Calculated properties

compound, symmetry, system, method, mean outward relaxation of the nearest neighbours around the defect [angstrom], largest displacement of a host atom [angstrom]
NiScLiSi, #216, "neutral lithium on the scandium site, simulation box of 32 atoms", r²SCAN, -0.124, 0.266
Sn2SrSe3, #164, "neutral selenium vacancy defect (next to 6 Sn), simulation box of 24 atoms", r²SCAN, -0.107, 0.548
Cd2MgSeTe2, #8, "neutral magnesium on the cadmium site (site 3 of 4), simulation box of 36 atoms", HSE, -0.056, 0.062
ordered InP0.5As0.5, #29, "neutral phosphorus vacancy defect, simulation box of 32 atoms", r²SCAN, -0.052, 0.718
Sc6AlN7, R-3, "neutral N vacancy (next to 1 Al and 5 Sc), 28-atom cell", r²SCAN, 0.079, 0.127
BiTlLiCs, #160, "neutral lithium vacancy defect, simulation box of 32 atoms", r²SCAN, -0.080, 0.165
In2KClBr2, #139, "neutral bromine vacancy defect, simulation box of 30 atoms", r²SCAN, -0.316, 0.848
Pt3Hf2Mg2, #160, "neutral hafnium on the magnesium site (13-fold site), simulation box of 28 atoms", r²SCAN, 0.014, 0.079
MgZn7O8, Cm, "neutral Zn vacancy (site 5 of 7), 32-atom cell", r²SCAN, 0.171, 0.192
Sr3CaFe4O12, Amm2, "neutral Sr vacancy (site 1 of 3), 40-atom cell", r²SCAN, 0.054, 0.116
ordered AlAs0.5Sb0.5, #8, "neutral aluminum vacancy defect (next to 1 Al, 2 As and 4 Sb), simulation box of 32 atoms", GGA-PBEsol, -0.020, 0.407
Ni5Ru2Ge2Si2, #156, "neutral nickel vacancy defect (next to 3 Ge, 5 Ni, 3 Ru and 3 Si), simulation box of 33 atoms", r²SCAN, -0.035, 0.233